Pd-Ni-Cu-Sn compound PdNi<sub>6</sub>Cu<sub>3</sub>Sn<sub>2</sub> [P-3m1, #164] by SevenNet-0 (machine-learned potential) (remark: without LO-TO splitting) -> highest phonon wavenumber at q = 0 (without LO–TO splitting) 216 cm-1